DFT (PBE) run on B27-titanium monoboride finished: N(E) within ~0.2 eV of E_F = 0.489 states/eV per atom
DFT (r2SCAN) run on PdNiSi2 (palladium nickel silicide) in #59 finished: N(E) within ~0.2 eV of E_F = 0.254 states/eV per atom
DFT (PBE) run on GeSi2C2Sn in P3m1 finished: N(E) within ~0.2 eV of E_F = 0.129 states/eV per atom
DFT-LDA run on RuIr in P-6m2, (11-20) surface, 6.8 Å film finished: N(E) within ~0.2 eV of E_F = 1.413 states/eV per atom
DFT (PBEsol) run on VNbN2 (vanadium niobium nitride) in #36, (110) surface, 7.9 Å film finished: N(E) within ~0.2 eV of E_F = 0.656 states/eV per atom
DFT (PBEsol) run on CuZnO2 (copper zinc oxide) in #156, (11-20) surface, 9.6 Å film finished: N(E) within ~0.2 eV of E_F = 0.714 states/eV per atom
WC run on rutile tungsten dioxide in #136 finished: N(E) within ~0.2 eV of E_F = 0.291 states/eV per atom
PBE+D3(BJ) run on VSnS4 (vanadium tin sulfide) in #10, ultrathin sheet, 1 layer finished: N(E) within ~0.2 eV of E_F = 0.434 states/eV per atom, near-E_F spin polarization = 67.94 %, maximum site-projected spin moment = 0.798 μB
DFT (PBE) run on θ-tantalum mononitride in #187, (11-20) surface, 7.4 Å film finished: N(E) within ~0.2 eV of E_F = 0.542 states/eV per atom
rev-vdW-DF2 run on HfTiN in Cmmm, (010) surface, 7.5 Å film finished: N(E) within ~0.2 eV of E_F = 0.917 states/eV per atom
DFT (PBE) run on Ruddlesden-Popper Ba2RuO4, (001) surface, 6.8 Å film finished: N(E) within ~0.2 eV of E_F = 0.494 states/eV per atom, near-E_F spin polarization = -47.75 %, maximum site-projected spin moment = 1.017 μB
rVV10 run on RuIr2Si6 in I4/mmm, (100) surface, 7.9 Å film finished: N(E) within ~0.2 eV of E_F = 0.433 states/eV per atom